DFT results

We ran HISS on O vacancy with added S near the amorphous Al2O3/amorphous InGa3Zn2O8 interface (a-Al2O3 side of interface 1, d = 0.7 Å) (remark: one site in one model; includes a wider rearrangement of the stack; an unsure charge correction; its depth differs with its charge; the same calculation in HSE06 missed its lab check) and found that its Fermi level above the amorphous InGa3Zn2O8 VBM at which charge states +4 and +3 have equal formation energy is 1.32 eV and its Fermi level above the amorphous InGa3Zn2O8 VBM at which charge states +3 and +2 have equal formation energy is 1.68 eV.

We ran HISS on O vacancy with added N near the amorphous HfO2/amorphous InGa3Zn2O8 interface (a-InGa3Zn2O8 side of interface 1, d = 0.7 Å) (remark: one site in one model; includes a wider rearrangement of the stack; the same calculation in HSE06 missed its lab check) and found that its Fermi level above the amorphous InGa3Zn2O8 VBM at which charge states +4 and +3 have equal formation energy is 2.58 eV.